DFT results

We ran DD-PBE0 on HSE06 geometries on Sc on Si's site next to interstitial F in 4H-SiC in P63mc (4H polytype, charge +1, spin 1/2, on the quasi-cubic site of Si, about Cs symmetry, nucleus: Si with 4 C at 1.87 to 1.89 Å, 1.87 Å from the atom with the most spin, mean of 2 alike) and found that its net spin within the atom's Voronoi cell is 0.000 electrons. We ran HSE06 on the Ti–Zr complex (Ti_Hf–Zr_Hf) in hafnium dioxide in #29 (charge -1, spin 1/2, about C1 symmetry, nucleus: Hf with 7 O at 2.05 to 2.29 Å, 3.37 Å from the atom with the most spin) (remark: the electron may be partly the host's own) and found that its net spin within the atom's Voronoi cell is 0.001 electrons and its integrated d spin density inside the atomic PAW sphere is 0.001 electrons.